Simulation summary

## hafnium pentatelluride (HfTe5) [Cmcm], (010)-oriented surface
r2SCAN+D4 results
surface energy γ: 0.11 J/m²